DFT results

Formula  Case  Functional  Remark  ¹¹⁵In quadrupolar coupling constant C_Q [MHz]
reduced-density amorphous InGaZnO4 (ρ = 5.53 g cm⁻³)  In atom (bonded to 6 O; 2.72 Å from the defect) at interstitial H (charge +1; as a hydroxyl; nearest metals In at 2.7 Å, In at 2.7 Å, Ga at 2.9 Å, In at 3.6 Å and Ga at 4.0 Å)  LAK on r²SCAN geometries  such values missed their lab check, which had only other elements; a learned potential made the glass  214